DFT results

alpha-germanium selenide by r2SCAN0 => formation energy -0.19 eV per atom; vs measured: formation enthalpy -50.3 kJ/mol (298.15 K, fluorine combustion calorimetry)
rock-salt vanadium nitride (Fm-3m) by GGA-PBE => formation energy -0.97 eV per atom; vs measured: formation enthalpy -1.13 eV/atom (298 K)